Simulation summary

crystal  symmetry  method  remark  theoretical minimum direct energy gap [eV]  theoretical band gap including spin-orbit coupling [eV]
Pr2ScGaO6  P21/c  HSE06  4f levels left out  6.14  6.13